- tetragonal NiCoIrSi6 (No. 107), 6 GPa: PBE density of states within about 0.2 eV of the Fermi energy 0.284 states/eV per atom
- monoclinic SnIn3Ag3Sb (No. 6): r2SCAN+rVV10 density of states within about 0.2 eV of the Fermi energy 0.361 states/eV per atom